Computed values

Task: estimate the r2SCAN result for SnSi9 in Imm2.
Answer: volume per atom 21.4 Å³/atom

Q: What does N12 give for SnCdPbS3 in P3m1?
A: The volume per atom is 23.2 Å³/atom.

Q: What does MS-PBEl give for Hf3ZrC4 in Pm-3m?
A: The volume per atom is 12.6 Å³/atom.

Task: estimate the HSE06 result for AgNi3AuSn in R3m.
Answer: volume per atom 15.0 Å³/atom

Task: estimate the PET-OMat-S (machine-learned potential) result for GaBP2 in P-4m2 (under uniaxial strain of +0.8% in the [100] direction).
Answer: volume per atom 16.0 Å³/atom

Task: estimate the HSE06 result for bismuth oxytelluride in I4/mmm.
Answer: volume per atom 20.1 Å³/atom

Task: estimate the HSE06 result for Au4Ge4BiSb3 in P3m1.
Answer: volume per atom 22.2 Å³/atom

Q: What does HSE06 give for NaK2Br3 in Immm?
A: The volume per atom is 33.7 Å³/atom.

Q: What does PBEsol give for SnSi3 in P-4m2 (at 0.5 GPa)?
A: The volume per atom is 23.0 Å³/atom.

Task: estimate the PET-MAD-S 1.6+D3(BJ) (machine-learned potential) result for Na4Be4AsP3 in Imm2.
Answer: volume per atom 16.8 Å³/atom

Q: What does vdW-DF3-opt2 give for HfSnPtSe6 in R3 (+2.4% biaxial strain in the (0001) plane)?
A: The volume per atom is 24.9 Å³/atom.

Q: What does r2SCAN give for HfMnCoGe in F-43m?
A: The volume per atom is 13.3 Å³/atom.